First-principles data

e + ReO2F → O + ReOF+ + 2e (dissociative ionization, gas phase) / CCSD(T)//ωB97X-D3(BJ) (remark: not checked against measurements; some of this molecule's thresholds have a large triples correction) / 0 K thermochemical threshold energy: 16.07 eV
gas-phase dissociative ionization e⁻ + GaCl(NMe2)2 → GaCl(NMe2) + NMe2⁺ + 2 e⁻ / B2GP-PLYP-D3(BJ)//ωB97X-D3(BJ) (remark: not checked against measurements; a ground state's spin is unsure; the ion is taken intact, though it has a lower isomer) / 0 K thermochemical threshold energy: 11.97 eV
dissociative attachment process e + PtOCl2 → O⁻ + PtCl2 in the gas phase / PBE0-D3(BJ)//ωB97X-D3(BJ) (remark: not checked against measurements; a ground state's spin is unsure) / 0 K thermochemical threshold energy: 1.16 eV
gas-phase dissociative electron attachment e⁻ + V(OiPr) → V + OiPr⁻ / r2SCAN-D4//ωB97X-D3(BJ) (remark: not checked against measurements; a ground state's spin is unsure) / 0 K thermochemical threshold energy: 2.77 eV
electron-impact fragmentation of TiClBr2 gas into the cation TiClBr⁺ and the atomic anion Br⁻ / CCSD(T)//ωB97X-D3(BJ) (remark: not checked against measurements) / 0 K thermochemical threshold energy: 8.63 eV
gas-phase dissociative electron attachment e⁻ + InHMe → InH⁻ + CH3 / CCSD(T)//ωB97X-D3(BJ) (remark: not checked against measurements) / 0 K thermochemical threshold energy: 0.76 eV
gas-phase dissociative electron attachment e⁻ + SnH3(NHMe) → SnH3⁻ + NHMe / PBE0-D3(BJ)//ωB97X-D3(BJ) (remark: not checked against measurements) / 0 K thermochemical threshold energy: 0.84 eV
gas-phase ion-pair formation e⁻ + Al(MeCp)Me2 → Al(MeCp)Me⁺ + CH3⁻ + e⁻ / PBE0-D3(BJ)//ωB97X-D3(BJ) (remark: not checked against measurements) / 0 K thermochemical threshold energy: 8.18 eV